Computed values

According to DFT-r2SCAN, ordered Hf$_{0.75}$Ti$_{0.25}$W$_2$ (space group R3m, #160) has a calculated band gap of 0.0 eV.
At the rSCAN level, HgSiNP (space group P3m1, #156) (+0.75% uniaxial strain along [11-20]) shows an energy relative to the unstrained cell of 0.383 meV/atom and a uniaxial stress, positive in tension of 0.965 GPa.
According to DFT-PBEsol, ordered HfTa$_{0.5}$Nb$_{0.5}$C$_2$ (space group C2/m, #12) (+1.5% biaxial strain in the (001) plane) has a calculated band gap of 0.0 eV.
At the DFT-r2SCAN level, ZnSnSi2O7 (space group C2) shows a hole mass (harmonic mean over directions) of 1.790 m_e.
According to PW91, Ti$_2$Ga (space group P6$_3$/mmc, #194) has a density of states within about 0.2 eV of the Fermi level of 1.205 states/eV per atom.
According to CHGNet 0.3.0 (machine-learned potential), Ru$_5$Pt$_3$Ag$_2$ (space group Cmmm, #65) (-1.5% uniaxial strain along [100]) has a volume of 15 Å³/atom.
According to DFT-PBE, KMgAs (space group P4/nmm, #129) (+3% biaxial strain in the (100) plane) has a volume of 29 Å³/atom.
At the HSE06@PBE level, SnSi3C4 (space group P3m1) (+0.75% biaxial strain in the (0001) plane) shows a calculated band gap of 2.0 eV.
According to PW91, Sr$_2$GaAl$_2$Ge (space group Pmm2, #25) (+0.75% biaxial strain in the (100) plane) has a density of states within about 0.2 eV of the Fermi level of 0.335 states/eV per atom.
According to PW91, CdMn2ZnTe4 (space group R3m) (-0.8% uniaxial strain along [11-20]) has a calculated band gap of 0.4 eV.
At the r2SCAN+D3(BJ) level, a freestanding sheet of ordered Sc$_2$Se$_{0.5}$S$_{2.5}$ shows a formation energy of -2.0 eV/atom.
At the DFT-PBEsol level, Ta$_2$NbN$_3$ (space group P3, #143) (-0.8% uniaxial strain along [11-20]) shows an energy relative to the unstrained cell of 1.055 meV/atom and a uniaxial stress, positive in tension of -3.503 GPa.